Computed values

Compound & Case & Method & Remark & Electron affinity (EA) based on the bulk conduction band edge, averaged over the top and bottom surfaces [eV] \\
\hline
free-standing (100) slab of tetragonal (P42/nmc) Hf0.5Zr0.5O2 with 8 cation layers & indexed on a 3.6 × 3.6 × 5.2 Å cell, Hf and Zr in alternate planes, with 1 HF taken up on each face per 37 Å² cell & HSE06 on r²SCAN+rVV10 geometries & not checked against measurements; it may have no barrier to the lower form; sensitive to the arrangement of H; only metastable; the k-mesh can miss a band edge & 2.44 \\
unsupported 6-cation-layer slab model of the rutile (P42/mnm) TiO2 (100) surface & 2×2 cell, with 5 HF taken up on each face per 54 Å² cell & one-shot HSE06 on r²SCAN+rVV10 orbitals and geometries & not checked against measurements; some molecules are loosely bound and turn easily; sensitive to the arrangement of H; one-shot gaps come out too wide in this compound; the k-mesh can miss a band edge & 4.04 \\